Calculated properties

Platinum substituting for palladium (Pt_Pd) in Ni₇Pd₂Fe₂Mn (space group #115) (1 in 8) was studied in r2SCAN+rVV10 (remark: doubtful: it includes the strain energy of another functional's geometry), where its energy of substitution equals -0.56 eV.
Antimony substituting for phosphorus (Sb_P) in Al₂BP₂As (space group #119) (1 in 18) was studied in r2SCAN+SOC, where its energy of substitution equals 1.25 eV.
Lithium substituting for tin (Li_Sn) in SnPb₃Se₂Te₂ (space group #99) (1 in 4) was studied in SOGGA (remark: doubtful: it includes the strain energy of another functional's geometry), where its energy of substitution equals -0.68 eV.
Within HSE06, aluminum substituting for gallium (Al_Ga) in GaPd₅P (space group #123) (1 in 4) is found to have an energy of substitution of -0.60 eV.
Within PET-OMAD-S (machine-learned potential), tungsten substituting for tantalum (W_Ta) in Rh₂TaMg (space group #123) (1 in 8) is found to have an energy of substitution of 0.76 eV.
Within vdW-DF3-opt1, V substituting for Ti in Ti2Rh4Ni2B (space group I4/mmm) (1 in 8) (remark: doubtful: it includes the strain energy of another functional's geometry) is found to have an energy of substitution of 1.56 eV.
Within r2SCAN, La substituting for Sr in SrPdZnGa (space group R3m) (1 in 8) is found to have an energy of substitution of -0.28 eV.
Aluminum substituting for germanium (Al_Ge) in Ga₂Na₂GeSe₆ (space group #43) (1 in 4) was studied in HSE06, where its energy of substitution equals -0.37 eV.
Within PBEsol, ruthenium substituting for rhodium (Ru_Rh) in NiRh₂MgC (space group #123) (1 in 12) is found to have an energy of substitution of 0.72 eV.
Hafnium substituting for calcium (Hf_Ca) (next to 12 Al, 3 Ba and 1 Ca) in ordered Ba₀.₂₅Ca₀.₇₅Al₂ (space group #156) (1 in 9) was studied in r2SCAN (remark: doubtful: it includes the strain energy of another functional's geometry), where its energy of substitution equals 0.94 eV.
Within r2SCAN+rVV10, silver substituting for zinc (Ag_Zn) (site 2 of 5) in Zn₇NiCa₂ (space group #21) (1 in 21) (remark: doubtful) is found to have an energy of substitution of 0.25 eV.
Bismuth substituting for tellurium (Bi_Te) (site 3 of 4) in Cd₃SeTe₂ (space group #8) (1 in 12) was studied in PET-MAD-S 1.6 (machine-learned potential), where its energy of substitution equals 1.81 eV.